[Ru(C₂O₄)(OH)(H₂O)₃]⁻ dissolved in water, octahedral, singlet, ligand bound by 2 carboxyl O; ligand, in any protonation state: oxalate by B3LYP-D4/C-PCM with no outer waters → maximum harmonic vibrational wavenumber 3809 cm⁻¹